First-principles data

## reaction Ru(Me-amd)(CO)* → Ru(CO)* + Me-amd* on Ru(10-15) precovered with 11.8 O per nm², 1.35 nm² cell, Me-amd: N,N'-dimethylacetamidinate
harmonic transition-state theory on r2SCAN+rVV10//rev-vdW-DF2 results
remark: the same calculation in rev-vdW-DF2 missed its lab check on clean surfaces' barriers; the layer rearranges into a higher form than its reference, and a lower one may exist; the saddle has no imaginary mode on a rigid slab; the search may have missed a lower arrangement of the layer; DFT didn't follow the whole path
log10 of the reverse rate constant in s⁻¹ at 300 °C, per site at unit coverages: -12.2

## the reaction MoCl4* → MoCl3* + Cl* on Si-terminated Mo5Si3(110)
harmonic transition-state theory on optB88-vdW//rev-vdW-DF2 results
remark: the same calculation in rev-vdW-DF2 missed its lab check on barriers; the path may not begin at the reactant's pose; it probably has a faster way to split
log10 of the reverse rate constant in s⁻¹ at 300 °C, per site at unit coverages: 0.3
reactive sticking coefficient at 300 °C (log10): 0.0